Crystal  System  Method  Remark  Result
polar o-ZrO2 co-doped on the cation sublattice with Al (6.25%) and Ta (6.25%)  one Zr28Al2Ta2O64 quasi-random supercell as a single-domain (001) film, equibiaxial strain of -2%, Voigt axes set with 1 on the long axis and 3 on the polarization vector counted from the fluorite structure  LDA  not checked against measurements; functionals disagree widely  e33 piezoelectric coefficient -1.27 C m⁻²
InGaZnO4 (amorphous)  O atom (bonded to 2 Ga and 1 Zn; to 2 Ga and 2 Zn without the defect; 3.36 Å from the defect) at interstitial H (charge +1; as a hydroxyl; nearest metals Ga at 2.4 Å, Ga at 2.7 Å, Zn at 2.7 Å, Ga at 2.8 Å and Ga at 3.2 Å)  r2SCAN  such values missed their lab check; a learned potential made the glass; includes a lasting rearrangement of the glass  C_Q(¹⁷O) -2.57 MHz; EFG asymmetry parameter η 0.53
PtCl2(CO)2_ads + SiH3_ads → PtCl(CO)2_ads + SiH3Cl_ads over PtSi(011) with Si termination (cell axes b < a < c)  -  harmonic transition-state theory on RPBE//rev-vdW-DF2  a bond is so stretched that an adsorbate may be little more than its pieces; the barrier may be far too high, as the path may not begin at the reactant's lowest pose; further bonds break past the saddle  log10 of the reverse rate coefficient in s⁻¹ per surface site at 300 °C, for unit coverages of the reacting species 9.1
NMe3 adsorbed on bare cubic TaN(100), distorted  0.65 intact molecules per nm²  r2SCAN+rVV10  the thin slab distorts; the surface is metastable, as it has a lower form  closest bonding distance of adsorbate N to surface Ta 2.43 Å; largest C-N bond length change upon adsorption 0.030 Å
an isolated pair of neutral B and Co atoms  lowest electronic state found, the interaction energy over the bare nuclei's repulsion  scalar-relativistic r2SCAN  not checked against measurements  φ(r = 0.1 Å) 0.496; φ(r = 0.125 Å) 0.433; φ(r = 0.15 Å) 0.379; φ(r = 0.2 Å) 0.290; φ(r = 0.25 Å) 0.222; φ(r = 0.3 Å) 0.174
a-InGaZnO (In:Ga:Zn = 3:1:2)  H atom (neighbours Zn at 1.77 Å (which has 4 O), In at 1.88 Å (5 O); nearest O at 2.40 and 2.66 Å) at interstitial H (charge -1; as H on metal; nearest metals Zn at 1.8 Å, In at 1.9 Å, Zn at 2.5 Å, In at 2.7 Å and Ga at 3.3 Å)  r2SCAN  such values missed their lab check, which had only other elements; a learned potential made the glass; usually not the lowest form at this charge; includes a lasting rearrangement of the glass  ²H quadrupolar coupling constant (C_Q) 0.057 MHz; EFG asymmetry parameter η 0.27
polar orthorhombic Hf0.5Zr0.5O2 (S.G. 29, Pca21), 4.69% O site vacancies, uncompensated  stress-free, one Hf16Zr16O61 SQS, monodomain, 1 = long axis, 3 = polarization direction with fluorite as the nonpolar reference  PBEsol  not checked against measurements  C44 85 GPa; C55 89 GPa; C66 127 GPa
short-circuited Ru(0001)/Hf0.5Zr0.5O2(111)/Ru(0001) capacitor with a polar Pca2_1 film  6 cation planes thick, ordered alloy, hcp Ru strained to fit the film, abrupt single-domain model, polarization counted from cubic fluorite, with 1/2 H added for each outermost cation at its top interface, polarized toward the top interface, at the interface that the polarization points toward  r2SCAN+rVV10  not checked against measurements  maximum height of the film's O atoms above its outermost cation plane 0.85 Å
unsupported (101) slab of rutile TiO2 (space group P42/mnm) containing 6 cation layers  1 adsorbed NH3 per face in a 2×1 cell (50 Å²)  one-shot HSE06 on r2SCAN+rVV10 orbitals and geometries  not checked against measurements; sensitive to the arrangement of H  ΔIP vs. bare film (bulk VBM reference, mean of both surfaces) -1.29 eV
gaseous ReOF2  name: difluorooxorhenium  ωB97M-V//ωB97X-D3(BJ)  not checked against measurements; spin-contaminated  E(neutral) − E(anion) with both at the neutral equilibrium geometry 1.37 eV
gas-phase ion-pair formation e⁻ + AlMe(NHtBu) → AlMe⁺ + NHtBu⁻ + e⁻  -  B2GP-PLYP-D3(BJ)//ωB97X-D3(BJ)  not checked against measurements  0 K thermochemical threshold energy 9.71 eV
aqueous cleavage of the Si-B bond of Si(OH)3-BH3⁻ (a cluster model of boron-doped silicon) by HF  3 extra explicit H2O, [etchant] = 1 M, direct route, no adduct  ωB97M-V/SMD//B3LYP-D4  this method missed its lab check; the change with temperature is unreliable  Gibbs free energy of activation ΔG‡ at 80 °C for the greatest climb from the reactants or any previously reached minimum 88.2 kJ mol⁻¹; decadic logarithm of the Eyring–Polanyi rate per bond in s⁻¹ at 80 °C with etchant at 1 mol dm⁻³ -0.2